formula; case; functional; remark; thermochemical reaction threshold ΔE(0 K) [eV]
gas-phase dissociative ionization e⁻ + WCp(CO)2(NO) → WCp(CO)(NO)⁺ + CO + 2 e⁻; -; B2GP-PLYP-D3(BJ)//ωB97X-D3(BJ); "not checked against measurements; spin-contaminated"; 10.57
dissociative electron capture by gaseous GeFCl2 to give GeFCl⁻ and atomic chlorine; -; r²SCAN-D4//ωB97X-D3(BJ); not checked against measurements; 0.80
dissociative ionization of gaseous MnF by electron impact to form Mn⁺ + F + 2 e⁻; -; ωB97M-V//ωB97X-D3(BJ); not checked against measurements; 11.96
the gas-phase dissociative ionization e⁻ + MoHCl3 → MoCl3 + H⁺ + 2 e⁻; -; ωB97M-V//ωB97X-D3(BJ); not checked against measurements; 15.81
ion-pair production in the gas phase (e + Al(SH)2 → Al(SH)⁺ + SH⁻ + e); -; PBE0-D3(BJ)//ωB97X-D3(BJ); not checked against measurements; 8.67
gas-phase ion-pair formation e⁻ + AsCl2(NHMe) → AsCl(NHMe)⁺ + Cl⁻ + e⁻; -; ωB97M-V//ωB97X-D3(BJ); not checked against measurements; 6.80
the gas-phase dissociative ionization e⁻ + BCl2(NEtMe) → BCl(NEtMe) + Cl⁺ + 2 e⁻; -; B2GP-PLYP-D3(BJ)//ωB97X-D3(BJ); not checked against measurements; 17.97
gas-phase ion-pair formation e⁻ + AlBr3(NCMe) → AlBr3⁻ + MeCN⁺ + e⁻; NCMe: acetonitrile; r²SCAN-D4//ωB97X-D3(BJ); not checked against measurements; 11.25
e + Te(NCO)2 → NCO + Te(NCO)+ + 2e (dissociative ionization, gas phase); -; PBE0-D3(BJ)//ωB97X-D3(BJ); not checked against measurements; 11.16
dissociative electron capture by gaseous AlH2(NiPr2) to give AlH(NiPr2)⁻ and atomic hydrogen; -; PBE0-D3(BJ)//ωB97X-D3(BJ); not checked against measurements; 2.38
gas-phase ion-pair formation e⁻ + AlMeF2 → AlF2⁻ + CH3⁺ + e⁻; -; B2GP-PLYP-D3(BJ)//ωB97X-D3(BJ); not checked against measurements; 11.44
gas-phase dissociative ionization e⁻ + TaCl4(dmae) → TaCl3(dmae)⁺ + Cl + 2 e⁻; dmae: 2-dimethylaminoethoxo; r²SCAN-D4//ωB97X-D3(BJ); not checked against measurements; 9.97